| Crystal | System | Theory | Strain energy [meV/atom] | Tension-positive uniaxial stress [GPa] |
|---|---|---|---|---|
| brownmillerite-type In2O5Sr2 | +0.8% uniaxial strain along [100] | r²SCAN | 0.274 | 0.832 |